Computed values

formula; symmetry; theory; remark; result
RhAsO4; Cmmm; r2SCAN; -; "interband ε2 (3 eV) 3.3; interband ε2 (5 eV) 7.3"
Zr2V4Zn3N3 (zirconium vanadium zinc nitride); C2/c; r2SCAN; -; "nearest neighbours (V–N) 1.96 Å; nearest neighbours (Zr–N) 2.27 Å; nearest neighbours (Zn–Zn) 2.58 Å"
Sc4FeTe (scandium iron telluride); C2/c; r2SCAN; -; formation energy -0.4 eV/atom
Li2MgZrTe4; P2/m; r²SCAN + SOC; -; r2SCAN gap with the coupling 0.00 eV
EuPd2Sb2; P4/nmm; r2SCAN; -; formation energy -0.8 eV/atom
MgNiCu4Zn2; P4/mmm; r2SCAN; -; calculated band gap 0.0 eV
intermetallic RhCu4Zn5; P4/mmm; r2SCAN; -; "mean Bader basin volume (Rh) 16.3 Å³; mean Bader basin volume (Cu) 12.7 Å³; mean Bader basin volume (Zn) 11.9 Å³"
intermetallic CaPt2ZnGa; I-4m2; r2SCAN; -; resistivity times mean free path along worst axis 12.9 ×10⁻¹⁶ Ω m²
CaNiAs (calcium nickel arsenide); P63/mmc; r2SCAN; -; "states at the Fermi level per eV per atom of its element (Ca 3d) 0.22; states at the Fermi level per eV per atom of its element (Ni 3d) 1.01; states at the Fermi level per eV per atom of its element (As 4s) 0.017; states at the Fermi level per eV per atom of its element (As 4p) 0.52"
LaYNi; P21/m; r2SCAN; -; "colour CIELAB (L*) 78; colour CIELAB (a*) 0.00; colour CIELAB (b*) 3; colour CIELAB (C*) 3"
TiVCP; P63mc; r2SCAN; -; "nearest neighbours (V–C) 2.10 Å; nearest neighbours (Ti–C) 2.13 Å; nearest neighbours (V–P) 2.40 Å"
Ca2Ni7; R-3m; r2SCAN; metallic, and in good metals electrons carry most of the heat; "bulk over shear modulus 2.08; longitudinal sound speed 5.56 km/s; transverse sound speed 3.01 km/s; mean sound speed 3.36 km/s; Debye temperature 415 K; minimum lattice thermal conductivity 1.1 W/(m K)"